Computed values

zincblende ZnS, H_i, charge state -1, C_2v symmetry / DFT (r2SCAN) / H–Zn separation averaged over 2 neighbours of the defect's hydrogen atom (64-site supercell, single-k-point sampling): 1.780 Å / total spin moment m_spin: 0 μ_B
zincblende ZnTe, H_i-V_Te complex, charge state +1, C_2v symmetry / HSE06 at r2SCAN's lattice / H–Zn separation averaged over 2 neighbours of the defect's hydrogen atom (64-site supercell, single-k-point sampling): 1.799 Å